DFT results

We ran r2SCAN+rVV10 on the etch step (*Ge)(*GeH)(*Si)Si(OH) + HF(g) + H2O(g) → (*Ge)(*Si)SiF(OH) + *GeH2 + H2O(g) (HF breaking the Si-Ge dimer bond, with H2O as the proton's relay) on (100)-oriented Si₀.₅Ge₀.₅ with every surface dimer passivated as Si–OH and Ge–H, on alternate sides of the dimer row (Si site with initial bond lengths Si–O 1.66 Å, Si–Si 2.36 Å, Si–Ge 2.40 and 2.46 Å, cleavage of the 2.46 Å bond, 1.22 nm² surface cell) (remark: one random arrangement of the alloy) and found that its ZPVE correction to ΔE_coads of the two molecules in the pre-reaction state is 0.21 eV and its ZPE(separated products) − ZPE(separated reactants) is 0.03 eV.

We ran r2SCAN+rVV10 on the etch step (*O)3Si(OH) + HCl(g) + H2O(g) → (*O)3SiCl + H2O(g) + H2O(g) (HCl replacing OH, with H2O as the proton's relay) on α-cristobalite SiO2(101) with 4.9 single silanols per nm² (1.63 nm² cell) (remark: a proton is already shared or passed in the adsorbed state) and found that its zero-point-energy correction to the reactant co-adsorption energy before reaction is 0.25 eV.

When the etch step (*N)2(*NH)Si(NH2) + HF(g) + MeOH(g) → (*N)2(*NH)SiF + CH3OH(g) + NH3(g) (HF replacing NH2, with MeOH as the proton's relay) on β-Si₃N₄(0001) with a NH₂ coverage of 6.0 nm⁻² and a NH coverage of 6.0 nm⁻² (surface unit cell of 1.50 nm²) is calculated with r2SCAN+rVV10 (remark: a proton is already shared or passed in the adsorbed state; other bonds change too), the zero-point-energy correction to the reactant co-adsorption energy before reaction is 0.14 eV.

When the etch step *GeF + *O + HF(g) + HF(g) → *GeF-F + *O-H + HF(g) (HF splitting its H-F bond over GeF and O, with a second HF as the proton's relay) on fluorinated rutile GeO2(110), with 5.6 terminal F and 5.6 bridging F per nm² (1.07 nm² cell) is calculated with r2SCAN+rVV10 (remark: sensitive to the slab's thickness), the ZPVE correction to ΔE_coads of the two molecules in the pre-reaction state is 0.14 eV.